Calculated properties

formula & case & theory & remark & lg(r$_{net}$ / s⁻¹) per site, competing pathways excluded, T = 150 °C & lg(r$_{net}$ / s⁻¹) per site, competing pathways excluded, T = 250 °C & lg(r$_{net}$ / s⁻¹) per site, competing pathways excluded, T = 350 °C & lg(r$_{net}$ / s⁻¹) per site, competing pathways excluded, T = 450 °C \\
\hline
bare Cu(110) & reaction Ru(EtCp)2 → C14H17Ru* + H* (by C-H scission; Ru(EtCp)2 = bis(ethylcyclopentadienyl)ruthenium), 1.08 nm² cell, gas at 10 Pa & transition-state theory on rev-vdW-DF2//r2SCAN+rVV10 & this method missed its lab check on sticking probabilities; assumes that the H is carried off; crowded by its periodic images & 0.1 & -0.1 & -0.2 & -0.2 \\